Calculated properties

According to r²SCAN-D4//ωB97X-D3(BJ), the pre-reactive complex for gas-phase ligand exchange between WOF4 and SiH(CH3)3 to form WH(O)F3 and SiF(CH3)3 (singlet) (remark: not checked against measurements) has a ΔH(298 K) relative to separated reactants of -39.2 kJ/mol.
At the r²SCAN-D4//ωB97X-D3(BJ) level, the RuCl2(CO)3···SiF2 reactant complex on the gas-phase insertion pathway to Ru(SiClF2)Cl(CO)3 (singlet) (remark: not checked against measurements) shows a ΔH(298 K) relative to separated reactants of -91.1 kJ/mol.
According to ωB97M-V//ωB97X-D3(BJ), the reactant complex of the gas-phase ligand exchange Rh(EtCp)(chd) + Al(CH3)3 → Rh(CH3)(chd) + Al(EtCp)(CH3)2 (singlet; chd: 1,3-cyclohexadiene) (remark: not checked against measurements) has a ΔH(298 K) relative to separated reactants of -30.3 kJ/mol.
According to r²SCAN-D4//ωB97X-D3(BJ), the reactant-side complex (gas-phase protolysis, Ti(OH)Cl3 + H2O → Ti(OH)2Cl2 + HCl) (singlet) (remark: not checked against measurements) has a ΔH(298 K) relative to separated reactants of -36.0 kJ/mol.